## kingite (Al3(PO4)2F3·7H2O)
r²SCAN+rVV10 shifted to the HSE06 gap results
refractive index at 589 nm (at 35° from a): 1.51
refractive index at 589 nm (at 42° from c): 1.51
refractive index at 589 nm (at 13° from b): 1.52

## KCuSeBr6 (C2)
r²SCAN+rVV10 shifted to the HSE06 gap results
refractive index at 589 nm (at 20° from c): 2.61
refractive index at 589 nm (along b): 3.57
refractive index at 589 nm (at 11° from a): 3.70

## WMoTe2Se2 (P3m1)
r²SCAN shifted to the HSE06 gap + SOC results
refractive index at 589 nm (across c): 4.98
refractive index at 589 nm (along c): 3.71

## K5NaP2 (P63/mmc)
r²SCAN+rVV10 shifted to the HSE06 gap results
refractive index at 589 nm (across c): 2.15
refractive index at 589 nm (along c): 3.47

## CuScS2 (P2/m)
r²SCAN shifted to the HSE06 gap results
refractive index at 589 nm (along c): 3.32
refractive index at 589 nm (along b): 3.38
refractive index at 589 nm (along a): 3.52

## CaIn2F8 (C2/m)
r²SCAN shifted to the HSE06 gap results
refractive index at 589 nm (at 30° from c): 1.55
refractive index at 589 nm (at 18° from a): 1.57
refractive index at 589 nm (along b): 1.58

## Ba2PrRuO6 (C2/m)
r²SCAN shifted to the HSE06 gap results
refractive index at 589 nm (at 24° from a): 2.35
refractive index at 589 nm (at 51° from b): 2.36
refractive index at 589 nm (at 43° from c): 2.40

## BaSiSe3 (C2/m)
r²SCAN+rVV10 shifted to the HSE06 gap results
refractive index at 589 nm (at 30° from c): 2.41
refractive index at 589 nm (along b): 2.58
refractive index at 589 nm (at 33° from a): 2.59

## C15H11ClO2 (P2_1)
r²SCAN+rVV10 shifted to the HSE06 gap results
refractive index at 589 nm (along b): 1.80
refractive index at 589 nm (at 15° from a): 1.81
refractive index at 589 nm (at 16° from c): 1.87

## AuO (P2_1/c)
r²SCAN shifted to the HSE06 gap results
refractive index at 589 nm (along b): 3.47
refractive index at 589 nm (nearly perpendicular to the ab plane): 3.57
refractive index at 589 nm (at 9° from a): 3.98

## NaPdPS4 (I4/mcm)
r²SCAN shifted to the HSE06 gap results
refractive index at 589 nm (across c): 2.17
refractive index at 589 nm (along c): 2.89

## Zn5Te4Se (P3m1)
r²SCAN+rVV10 shifted to the HSE06 gap results
refractive index at 589 nm (across c): 2.87
refractive index at 589 nm (along c): 2.93

## SrTbAuTe3 (Cmcm)
r²SCAN+rVV10 shifted to the HSE06 gap results
refractive index at 589 nm (along a): 3.45
refractive index at 589 nm (along b): 3.53
refractive index at 589 nm (along c): 3.57

## MnBr2·4H2O (P21/c)
r²SCAN+U+rVV10 shifted to the HSE06 gap results
refractive index at 589 nm (at 17° from a): 1.67
refractive index at 589 nm (along b): 1.69
refractive index at 589 nm (at 37° from c): 1.74

## Tl2CeS2Br2 (I4/mmm)
r²SCAN+rVV10 shifted to the HSE06 gap results
refractive index at 589 nm (across c): 2.71
refractive index at 589 nm (along c): 2.65

## Mg2NiCl6 (C2/m)
r²SCAN+U+rVV10 shifted to the HSE06 gap results
refractive index at 589 nm (at 27° from a): 1.76
refractive index at 589 nm (at 42° from c): 1.80
refractive index at 589 nm (along b): 1.81